First-principles data

We ran DFT-LDA on a neutral yttrium vacancy (VY) in BaYSe2F (space group P4/mmm, No. 123) (30-atom supercell, elemental reference states) (remark: doubtful: it includes the strain energy of another functional's geometry) and found that its formation energy E_f is 8.87 eV.
When a neutral zinc vacancy (VZn) in ZnBiInS4 (space group Imma, No. 74) (28-atom supercell, elemental reference states) is calculated with r²SCAN, the formation energy E_f is 2.94 eV.
We ran HSE on a neutral tungsten vacancy (VW) in SrW4O12 (space group Im-3m, No. 229) (34-atom supercell, elemental reference states) (remark: doubtful: it includes the strain energy of another functional's geometry) and found that its formation energy E_f is 13.74 eV.
We ran r²SCAN on a neutral Ir vacancy (5-fold site) in La2TiIr3Si4 (space group P-4m2) (30-atom cell, from the pure elements) and found that its formation energy E_f is 2.34 eV.
When a neutral Cu interstitial in NaRa2O6At (space group Fm-3m) (30-atom cell, from the pure elements) is calculated with r2SCAN+D3(BJ)-ATM, the formation energy E_f is 2.89 eV.
We ran GGA-PBEsol on a neutral aluminum vacancy (VAl) (6-fold site) in Sc3CoAl5 (space group Amm2, No. 38) (36-atom supercell, elemental reference states) and found that its formation energy E_f is 2.10 eV.
When the neutral oxygen interstitial (O_{i}) in Mg2CdZnSe4 (space group P3m1, No. 156) (32-atom supercell, elemental reference states) is calculated with HSE (remark: doubtful: it includes the strain energy of another functional's geometry), the formation energy E_f is -0.49 eV.
When a neutral Sr vacancy (site 2 of 3) in Ba2Sr8Mg (space group P4/mmm) (33-atom cell, from the pure elements) is calculated with r2SCAN+SOC (remark: doubtful: it includes the strain energy of another functional's geometry), the formation energy E_f is 1.05 eV.
When neutral antisite tin on the copper sublattice (SnCu) (site 5 of 5) in AuCu5Sn3Bi3 (space group P3m1, No. 156) (36-atom supercell, elemental reference states) is calculated with HSE (remark: doubtful: it includes the strain energy of another functional's geometry), the formation energy E_f is 0.87 eV.
We ran GGA-PBEsol on a neutral silicon vacancy (VSi) in lutetium pyrosilicate (space group P41212, No. 92) (44-atom supercell, elemental reference states) and found that its formation energy E_f is 12.78 eV.
We ran HSE on a neutral lutetium vacancy (VLu) in lanthanum lutetium oxide (space group P63/mmc, No. 194) (30-atom supercell, elemental reference states) (remark: doubtful: it includes the strain energy of another functional's geometry) and found that its formation energy E_f is 14.67 eV.
We ran r2SCAN+rVV10 on a neutral niobium vacancy (VNb) (site 1 of 2) in K3TaNb2O9 (space group Pm, No. 6) (30-atom supercell, elemental reference states) and found that its formation energy E_f is 18.52 eV.